{"formula": "single Ta adatom at a densely packed step edge of Nb(110)", "xc": "r2SCAN+rVV10", "remark": "the slab's magnetism may be an artefact", "adatom energy at the step bottom relative to the terrace [eV]": -1.358}